Simulation summary

When an isolated system of one neutral cobalt atom and one neutral arsenic atom (lowest-energy spin-unrestricted solution found) is calculated with scalar-relativistic r2SCAN, the ⟨S²⟩ at 0.25 Å is 2.00, the ⟨S²⟩ at 0.3 Å is 2.00, the ⟨S²⟩ at 0.35 Å is 2.01, the ⟨S²⟩ at 0.4 Å is 2.00, the ⟨S²⟩ at 0.45 Å is 2.01 and the ⟨S²⟩ at 0.5 Å is 2.01. We ran scalar-relativistic r2SCAN on an isolated system of one neutral boron atom and one neutral thallium atom (lowest-energy spin-unrestricted solution found) and found that its ⟨S²⟩ at 0.2 Å is 0.00, its ⟨S²⟩ at 0.25 Å is 0.00, its ⟨S²⟩ at 0.3 Å is 0.00, its ⟨S²⟩ at 0.35 Å is 0.00, its ⟨S²⟩ at 0.4 Å is 0.00 and its ⟨S²⟩ at 0.45 Å is 0.00. When an isolated pair of neutral C and Sn atoms (lowest electronic state found, spin-unrestricted) is calculated with scalar-relativistic r2SCAN, the ⟨S²⟩ at 1.6 Å is 2.02 and the ⟨S²⟩ at 1.8 Å is 2.06. When an isolated system of one neutral boron atom and one neutral silicon atom (lowest-energy spin-unrestricted solution found) is calculated with scalar-relativistic r2SCAN, the ⟨S²⟩ at 0.7 Å is 0.76, the ⟨S²⟩ at 0.8 Å is 0.76, the ⟨S²⟩ at 0.9 Å is 0.76, the ⟨S²⟩ at 1 Å is 0.76, the ⟨S²⟩ at 1.1 Å is 0.76 and the ⟨S²⟩ at 1.2 Å is 0.95.